First-principles data

monoclinic SnSi5Ge3C3 in Pm
functional: GFN1-xTB (tight binding)
remark: doubtful: the cell and its end members may not have kept one structure
formation energy referenced to the Pm phases of SnSi5Ge6 and SnSi5C6: 145.3 meV per atom